Crystal  Symmetry  System  Functional  Remark  Result
tetragonal Ni3Co3IrMo  P-4m2, #115  platinum-on-nickel substitution (PtNi) (next to 4 Co, 4 Ir and 4 Ni), 1 in 12  r2SCAN  doubtful: it includes the strain energy of another functional's geometry  ΔE_sub -0.04 eV
orthorhombic Y2CaSe4  Imma, #74  (110) face, 14.5 Å film  LDA  doubtful: it includes the strain energy of another functional's geometry  surface energy 0.55 J m⁻²
tetragonal PtLa2N2  I4/mmm, #139  -  r2SCAN  -  V/N 17.9 Å3/atom
monoclinic VZrNb2B3  Cm, #8  -  PBEsol  -  aggregate compressional wave velocity V_P 6.936 km/s; transverse sound velocity v_t of the polycrystalline aggregate 3.916 km/s; Θ_D (elastic) 547.2 K
tolovkite (IrSbS)  P213  (001) surface, 12.1 Å film  HSE06  -  computed electronic band gap 1.02 eV
hexagonal InNiY  P-62m, #189  -  HSE06  doubtful  mean density of states in a window of roughly ±0.2 eV centred on E_F 0.549 states/eV per atom
trigonal SnAg7Au3  P3m1, #156  neutral gold-on-silver antisite defect (AuAg) (next to 7 Ag, 2 Au and 2 Sn), 33-atom cell, from the pure elements  HSE06  doubtful: it includes the strain energy of another functional's geometry  defect formation enthalpy ΔH_f -0.14 eV
HfMnAu4  P4/mmm  -  HSE06  doubtful: it includes the strain energy of another functional's geometry  formation enthalpy -0.44 eV atom⁻¹
tetragonal Ir2CaSi  I41/amd, #141  neutral silicon-site vacancy (VSi), 32-atom cell  r2SCAN  -  mean density of states in a window of roughly ±0.4 eV centred on E_F 0.506 states/eV per atom
hexagonal In3Pd2Sc3  P-62m, #189  aluminum-on-indium substitution (AlIn), 1 in 9  PBEsol  -  mean density of states in a window of roughly ±0.4 eV centred on E_F 0.584 states/eV per atom
monoclinic Ge2N2O  Cm, #8  -  r2SCAN  -  unit-cell parameter a 5.775 Å; cell length b 9.330 Å; c lattice constant 5.124 Å
rhombohedral Cd5MgS2Se4  R3, #146  -  optB88-vdW  -  computed maximum gap around the Fermi energy 0.953 eV; computed ε(lowest unoccupied) − ε(highest occupied) 0.953 eV